Simulation summary

crystal; symmetry; case; functional; remark; result
LiFePb2O6(001); No. 15; film 8.5 angstroms in thickness; PBEsol; not the ground state; magnetic moment 0.29 μ_B/atom
NbW3Se5Te3; No. 156; Br-on-Se substitution (Br_{Se}) (site 3 of 5), substitution level 1/15; r2SCAN; doubtful: it includes the strain energy of another functional's geometry; energy of substitution 1.52 eV
K2P3; Fddd; -; evGW0@r²SCAN; -; "calculated maximum gap around the Fermi energy 2.445 eV; calculated ε(lowest unoccupied) − ε(highest occupied) 2.445 eV"
ordered Cd0.2Zn0.8S0.4Se0.6(11-20); No. 160; film 6.0 angstroms in thickness; PBEsol; -; calculated lowest direct band-gap energy E_dir 1.958 eV
Ca5ZnO6; C2/m; Bi substituting for Zn, 1 in 4; SOGGA; doubtful: it includes the strain energy of another functional's geometry; energy of substitution 2.38 eV
Y3CuGa2Al3; No. 157; neutral Y-on-Ga antisite defect (Y_{Ga}), 27 atoms per supercell; r2SCAN; -; "average outward breathing displacement of the defect's nearest neighbours 0.111 Å; maximum host-atom displacement 0.191 Å"
Nb5Cr(010); No. 65; film 6.7 angstroms in thickness; r2SCAN; -; surface energy per unit area 2.26 J m-2
Sr3Ti2O6(101); No. 139; film 3.8 angstroms in thickness; AM05; doubtful; electron work function 0.94 eV
Zr2Pd9Zn; No. 123; Li-on-Pd substitution (Li_{Pd}) (site 4 of 4), substitution level 1/36; MACE-MPA-0 (machine-learned potential); -; energy of substitution 0.16 eV
double perovskite MgLa2ZrO6; -; Sc-on-Zr substitution (Sc_{Zr}), substitution level 1/4; PBEsol; -; "net spin magnetisation per cell 0.958 Bohr magnetons; maximum spin magnetic moment on a single atom 0.075 Bohr magnetons"
ordered Al0.5Ga0.5Sb0.5As0.5; No. 65; -; r2SCAN; -; formation energy -0.28 eV atom⁻¹
Ti4Ta4C7N; No. 121; pair arrangement: intermediate; PBEsol; doubtful; energy change ΔE on forming the pair from isolated defects 0.144 eV
SbVO4(001); No. 14; film 5.2 angstroms in thickness; PBEsol; not the ground state; surface energy per unit area 0.14 J m-2
CrNi4(100); No. 87; film 8.3 angstroms in thickness; r2SCAN; doubtful; N(E) within ~0.2 eV of EF 1.327 states/eV per atom
PdNi; P3m1; (11-20) surface, 4.0 Å film; PBEsol; -; "N(E) within ~0.2 eV of EF 1.611 states/eV per atom; near-EF spin polarization -64.09 %; maximum spin magnetic moment on a single atom 0.947 Bohr magnetons"
MnSbTe; No. 156; -; r²SCAN+rVV10; without LO-TO splitting; highest-frequency Γ mode without LO–TO splitting 223 cm⁻¹
YPd2Sn; No. 194; neutral Sn-on-Y antisite defect (Sn_{Y}), 32 atoms per supercell; HSE06; -; N(E) within ~0.4 eV of EF 0.332 states/eV per atom
SrAuZn3; No. 107; -; r2SCAN; -; "lattice constant a 4.315 Å; length of lattice vector c 11.07 Å"
ScPd14Ag; No. 123; -; optB88-vdW; -; N(E) within ~0.4 eV of EF 1.224 states/eV per atom
Nb4Ru5Ni(100); No. 12; film 13.4 angstroms in thickness; PET-OMat-S (machine-learned potential); -; surface energy per unit area 2.43 J m-2
Ba5Cr5O14; No. 164; Mo-on-Cr substitution (Mo_{Cr}) (site 3 of 3), substitution level 1/5; r2SCAN; not the ground state; maximum spin magnetic moment on a single atom 2.534 Bohr magnetons
SrO3(100); No. 41; film 17.6 angstroms in thickness; mBEEF; doubtful: it includes the strain energy of another functional's geometry; surface energy per unit area 0.52 J m-2
SrMoGeO5; No. 15; neutral interstitial H atom (H_{i}), 32 atoms per supercell; r²SCAN+D3(BJ); -; "calculated maximum gap around the Fermi energy 0.308 eV; calculated ε(lowest unoccupied) − ε(highest occupied) 0.308 eV"
Cr2HfVN4; No. 160; -; PBEsol; doubtful; lowest optical phonon frequency at Γ (imaginary shown as negative) 104.8 cm⁻¹